Q: What does DFT-r2SCAN give for tetragonal MgPt15Zn4 in P4/mmm?
A: The ω_p is 5.73 eV, the square root of the mean-square Fermi velocity is 4.45 ×10⁵ m/s, the product of resistivity and mean free path is 7.67 ×10⁻¹⁶ Ω m², the lowest plasma frequency ω_p is 5.23 eV, the maximum plasma energy ħω_p is 5.96 eV and the ρ × λ (best axis) is 7.06 ×10⁻¹⁶ Ω m².

Task: estimate the DFT-r2SCAN result for cubic MnGa12 in Im-3m.
Answer: log-log slope of magnetic moment versus volume 1.16 and B 67.2 GPa

Q: What does DFT-r2SCAN give for tetragonal V2PtSi2 in P4/mbm?
A: The mean atomic volume is 14.1 Å³ per atom.

Q: What does DFT-r2SCAN give for orthorhombic SrCaPdCu in Amm2?
A: The Re ε_r at 633 nm wavelength is -6.9 and the imaginary relative permittivity (2nk) at 633 nm is 14.